DFT results

[HSE06] MgSc2SnO6 [P-6m2]: calculated smallest valence-to-conduction band gap at the same k-point = 2.655 eV
[M06-HF] C27H20OS2 [P-1]: calculated smallest valence-to-conduction band gap at the same k-point = 7.111 eV